Crystal, Space group, System, Functional, Remark, Result
Mg2ZrGeO6, No. 146, -, DFT-PBE, -, calculated direct band gap 4.100 eV
Ca3Ag3AsP2, No. 189, "ordered, space group P-62m, 67% unlike pairs", PET-OMat-S (machine-learned potential), -, average volume per atom 21 A^3/atom
Pd3Cu, No. 139, -, MACE-MPA-0 (machine-learned potential), -, bulk modulus B0 146 GPa
Fe4PtNi3, No. 12, -, vdW-DF-C09, doubtful: it includes the strain energy of another functional's geometry, E_f -0.1 eV per atom
HfOs2, No. 194, uniaxial strain ε = +1.5% along [11-20], PBE+rVV10L, -, mean density of states in a window of roughly ±0.4 eV centred on EF 0.888 states/eV per atom
ZnSnPAs, No. 25, uniaxial strain ε = -0.5% along [010], DFT-PBE, -, a-axis lattice constant 4.124 Å; length of lattice vector b 4.111 Å; unit-cell edge length c 5.815 Å; mass density 4.885 g/cc; average nearest-neighbor distance 2.466 Å; minimum distance from As to its nearest neighbors 2.480 Å
YbMg2Bi2, P-3m1, "+2.4% biaxial strain in the (0001) plane, other dimensions held", DFT-PBE, -, average nearest-neighbor distance 3.068 Å; minimum distance from Bi to its nearest neighbors 2.998 Å; longest Bi–neighbour distance in the first coordination sphere 3.349 Å
SnAl2HfO6, No. 146, -, DFT-PBEsol, -, mass density 7.010 g/cc; average nearest-neighbor distance 1.962 Å; a-axis lattice constant 5.228 Å; unit-cell edge length c 13.42 Å; mean distance between the hafnium site and the 6 closest atoms 2.106 Å